Simulation summary

Task: estimate the r2SCAN+rVV10 result for Ga2SnGeSe6 (space group Fdd2, #43).
Answer: heat of formation -0.49 eV/atom

Q: What does DFT-r2SCAN give for the (10-13) surface of hexagonal MnPtGa (space group P63/mmc)?
A: The work function Φ is 4.31 eV.

Q: What does DFT-r2SCAN give for Gd3Ni7B2 (space group P6_3/mmc, #194)?
A: The shear modulus is 70 GPa and the Young's modulus of elasticity is 180 GPa.

Task: estimate the the RPA on the volume (on r2SCAN's orbitals) result for CsLi2(OH)3 (space group Cmcm).
Answer: V_RPA 11.67 Å³ per atom

Q: What does diffusion Monte Carlo on cohesion (with LDA's fixed nodes, against r2SCAN) give for Al2S3 (space group R-3c, #167)?
A: The diffusion Monte Carlo correction to the cohesive energy is 0.00 eV/atom.

Q: What does r2SCAN+rVV10 give for Ti4Al3 (space group P6/mmm, #191)?
A: The net magnetic moment μ is 0.00 μB/atom.

Task: estimate the DFT-r2SCAN result for Co3In2Sn2 (space group Immm, #71).
Answer: volume per atom 16.8 Å³ per atom

Q: What does r2SCANh give for CdMnTe2 (space group R3m, #160)?
A: The net magnetic moment μ is 0.00 μB/atom.

Task: estimate the r2SCAN+U result for SrMn4O8 (space group C2/m, #12).
Answer: shear modulus 46 GPa and Young's modulus of elasticity 116 GPa

Q: What does DFT-r2SCAN give for AlSbO4 (space group Cmmm, #65)?
A: The volume per atom is 10.2 Å³ per atom.

Q: What does DD-RSH-CAM give for H2S5 (space group C2/c, #15)?
A: The calculated band gap is 4.75 eV.

Task: estimate the DFT-r2SCAN result for UCo5 (space group R-3m, #166).
Answer: heat of formation -0.02 eV/atom

Task: estimate the DFT-r2SCAN result for the Bi5Fe2O12(001) surface (space group C2/m, #12) (remark: perhaps lowered by a distortion).
Answer: E_surf 0.29 J/m²

Task: estimate the PBEsol+DMFT at 600 K with a fixed double counting result for Mn3GeC (space group Pm-3m, #221).
Answer: magnetic-ion share of the DMFT DOS at the gap edge where that share is smaller (0 if gapless or if a wide band sets the gap) 0.00 % and average long-lived magnetic moment of the Mn atoms from DMFT 2.58 μB

Q: What does DFT-r2SCAN give for AgCuI2 (space group I-42d, #122)?
A: The heat of formation is -0.25 eV/atom.

Task: estimate the DFT-r2SCAN result for the Hf3Co4Ge2Si2(011) surface (space group Immm, #71).
Answer: E_surf 2.10 J/m²